First-principles data

1. MgFeBr<sub>4</sub> in C2/m: r2SCAN+U+rVV10 shifted to the HSE06 gap refractive index at 589 nm approximately along c* 1.93, index of refraction at 3° to the a-axis for a wavelength of 589 nm 1.98, n<sub>b</sub>(589 nm) 2.00
2. KAgCeCl<sub>6</sub> in P-31c: r2SCAN+rVV10 shifted to the HSE06 gap n(E ⊥ c) at 589 nm 2.49, refractive index for 589 nm light polarised parallel to the c-axis 1.90
3. Ca<sub>3</sub>MoN<sub>4</sub> in Pnma: r2SCAN shifted to the HSE06 gap RI at 589 nm (along a) 2.62, n<sub>b</sub>(589 nm) 2.57, refractive index for 589 nm light polarised parallel to the c-axis 2.62
4. Na1 O8 P2 Pu1 in C2/m: r2SCAN shifted to the HSE06 gap index of refraction at 589 nm for light polarized 36° from the c-axis 2.06, index of refraction at 44° to the a-axis for a wavelength of 589 nm 2.17, n(589 nm) at 29° from the b axis 2.43
5. CaPb<sub>2</sub>O<sub>2</sub>Cl<sub>2</sub> in C2/m: r2SCAN+rVV10 shifted to the HSE06 gap index of refraction at 12° to the a-axis for a wavelength of 589 nm 2.07, index of refraction at 589 nm for light polarized 48° from the c-axis 2.09, n<sub>b</sub>(589 nm) 2.14
6. ZnVAsO<sub>6</sub> in P-31c: r2SCAN shifted to the HSE06 gap n(E ⊥ c) at 589 nm 2.66, refractive index for 589 nm light polarised parallel to the c-axis 2.44
7. InSeCl in P2<sub>1</sub>/c: r2SCAN+rVV10 shifted to the HSE06 gap index of refraction at 9° to the a-axis for a wavelength of 589 nm 2.36, refractive index at 589 nm approximately along c* 2.43, n<sub>b</sub>(589 nm) 2.46
8. C8H5BF3IO4 in P-1: r2SCAN+rVV10 shifted to the HSE06 gap n(589 nm) at 24° from the b axis 1.51, index of refraction at 589 nm for light polarized 49° from the c-axis 1.95, index of refraction at 589 nm for light polarized 42° from the c-axis 1.98
9. Rb<sub>3</sub>K<sub>2</sub>NpO<sub>6</sub> in C2/m: r2SCAN shifted to the HSE06 gap + spin-orbit coupling RI at 589 nm (along a) 1.83, n<sub>b</sub>(589 nm) 1.83, index of refraction at 589 nm for light polarized perpendicular to the ab-plane 1.85
10. Na<sub>2</sub>Au<sub>2</sub>ThTe<sub>4</sub> in C2/m: r2SCAN shifted to the HSE06 gap + spin-orbit coupling n<sub>b</sub>(589 nm) 3.58, index of refraction at 589 nm for light polarized 15° from the c-axis 3.68, index of refraction at 38° to the a-axis for a wavelength of 589 nm 3.75
11. KTlRuCl6 in C2: r2SCAN+rVV10 shifted to the HSE06 gap index of refraction at 31° to the a-axis for a wavelength of 589 nm 2.18, n<sub>b</sub>(589 nm) 2.29, index of refraction at 589 nm for light polarized 20° from the c-axis 2.37
12. UO<sub>2</sub>Br<sub>2</sub>·3H<sub>2</sub>O in P2<sub>1</sub>/c: r2SCAN shifted to the HSE06 gap + spin-orbit coupling index of refraction at 6° to the a-axis for a wavelength of 589 nm 1.80, n<sub>b</sub>(589 nm) 1.81, refractive index at 589 nm approximately along c* 1.85
13. Rb<sub>3</sub>PmAc<sub>2</sub>Se<sub>6</sub> in C2/m: r2SCAN+rVV10 shifted to the HSE06 gap index of refraction at 589 nm for light polarized perpendicular to the ab-plane 2.23, n<sub>b</sub>(589 nm) 2.36, RI at 589 nm (along a) 2.36
14. Mg<sub>2</sub>Mn(PO<sub>4</sub>)<sub>2</sub> in P2<sub>1</sub>/c: r2SCAN+U shifted to the HSE06 gap index of refraction at 57° to the a-axis for a wavelength of 589 nm 1.57, n<sub>b</sub>(589 nm) 1.59, index of refraction at 589 nm for light polarized 26° from the c-axis 1.59
15. C7H16F3NO3S in P-1: r2SCAN+rVV10 shifted to the HSE06 gap index of refraction at 32° to the a-axis for a wavelength of 589 nm 1.49, n(589 nm) at 13° from the b axis 1.51, index of refraction at 589 nm for light polarized 31° from the c-axis 1.51
16. Ca<sub>3</sub>Fe<sub>2</sub>Hf<sub>2</sub>SiO<sub>12</sub> in I4<sub>1</sub>/acd: r2SCAN+U shifted to the HSE06 gap n(E ⊥ c) at 589 nm 1.95, refractive index for 589 nm light polarised parallel to the c-axis 1.93